DFT results

hybrid DFT (HSE06) gives a Nb$_{3}$HfC$_{2}$N$_{2}$(010) slab in Cm (4.6 Å slab) a WF of 3.85 eV.
hybrid DFT (HSE06) predicts that an Ag$_{6}$La$_{2}$Ca(10$\bar{1}$0) slab in P6/mmm (21.4 Å slab) has a WF of 3.29 eV.
DFT (PBEsol) gives a (10$\bar{1}$1) thin film of SnMgP (thickness ≈ 8 Å, indices referred to the ordered cell, Pb substituted for the outermost Sn) a WF of 3.98 eV.
DFT (PBEsol) gives an AlMoTaTi(110) slab in P4mm (11.5 Å slab) a WF of 4.83 eV.
HSE12s predicts that a (10-10) film of Hf2Si (about 12 Å thick, with Ti for the outermost Hf) (remark: doubtful) has a WF of 3.73 eV.
DFT (PBEsol) gives a (10-10) film of Mo2GaC (about 8 Å thick) a WF of 4.34 eV.
r2SCAN+SOC predicts that the (010) surface of Ti2IrSi2 in C2/m (3.9 Å film) has a WF of 4.53 eV.
hybrid DFT (HSE06) gives a Pd$_{4}$W(10$\bar{1}$1) slab in R$\bar{3}$m (4.8 Å slab) a WF of 4.74 eV.
DFT (PBEsol) gives an AlFeCrHf(110) slab in F$\bar{4}$3m (4.3 Å slab) a WF of 4.11 eV.
r2SCAN+SOC predicts that a CuPt$_{2}$(001) slab in Cmcm (9.7 Å slab) has a WF of 5.36 eV.
DFT (LDA) predicts that a Sn$_{5}$Se$_{6}$(010) slab in C2/m (12.3 Å slab) has a WF of 4.65 eV.
DFT (PBEsol) gives a CrAuTe$_{2}$(11$\bar{2}$0) slab in R$\bar{3}$m (3.9 Å slab) a WF of 4.99 eV.
DFT (PBEsol) gives a Pd$_{3}$Co(110) slab in P4/mmm (7.6 Å slab) a WF of 5.02 eV.
DFT (r2SCAN) predicts that a Ga$_{2}$PdSc$_{3}$(101) slab in P4/mmm (12.6 Å slab) has a WF of 3.43 eV.
DFT (r2SCAN) predicts that the (101) surface of Ti4Ru5Si in P4/mmm (11.9 Å film) has a WF of 3.59 eV.
hybrid DFT (HSE06) gives a TiNb$_{3}$Hf$_{2}$C$_{6}$(100) slab in C2/m (9.5 Å slab) a WF of 3.55 eV.